With r²SCAN+rVV10, we obtain for an N atom (in a molecule with no bond to the surface; bonded to C and N; accepting an H bond from O) of intact adsorbed 1,2,4-triazole on Si(100)-(2×1) with every dimer capped by one OH and one H, the OH groups aligned on one side of the row (coverage 0.85 per nm²) (remark: the surface is metastable, as it has a lower form) a N-C bond distance of 1.32 angstrom, a d_N-N of 1.35 angstrom, a H···A hydrogen-bond length (accepted from O) of 1.69 angstrom and a z coordinate relative to the highest non-hydrogen atom of the slab without adsorbate of 1.4 angstrom.

With r²SCAN+rVV10, we obtain for an N atom (in C4H10N; bonded to 2 C, and to Ti of the surface) of the adsorbed product of the step Ta(NtBu)(NEt2)3 → Ta(NtBu)(NEt2)2* + NEt2* on bare TiN(100) (coverage 0.86 per nm²) (remark: the product may have lower forms) a N-C bond distance of 1.45 angstrom, an adsorbate–substrate bond distance d(N–Ti) of 2.00 angstrom and a z coordinate relative to the highest non-hydrogen atom of the slab without adsorbate of 2.2 angstrom.

With r²SCAN+rVV10, we obtain for an N atom (in C4H13HfN2O; bonded to 2 C and Hf, and to Hf of the surface) of the adsorbed product of the step O-Hf(NMe2)3* + H2O → O-Hf(NMe2)2(OH)* + HNMe2 (earlier: Hf(NMe2)4 binds at O-H and loses NMe2 as HNMe2) on amorphous HfO2 with 6.7 OH groups/nm² (coverage 0.84 per nm²) (remark: one small patch, and a learned potential made the glass; the product may have lower forms) a N-C bond distance of 1.47 angstrom, a N-Hf bond distance of 2.23 angstrom, an adsorbate–substrate bond distance d(N–Hf) of 2.30 angstrom and a z coordinate relative to the highest non-hydrogen atom of the slab without adsorbate of -0.8 angstrom.